Calculated properties

Crystal  Space group  Functional  Energy offset between the first and second valence bands [eV]
Ba2F6Pt  Cmce, #64  r²SCAN  0.00
Fr2O2  Immm  r²SCAN+rVV10  0.57
As2CsPb2Rb  P3m1, #156  r²SCAN+rVV10  0.56
Ga4Se7Si  Pc, #7  r²SCAN+rVV10  0.04
SnGeO3  R-3  r²SCAN+rVV10  2.28
ZnTiWO6  P-31c  r²SCAN  0.05
C14H18ClNO3  P-1  r²SCAN+rVV10  0.05
Ba3PtS2  Immm  r²SCAN+rVV10  0.15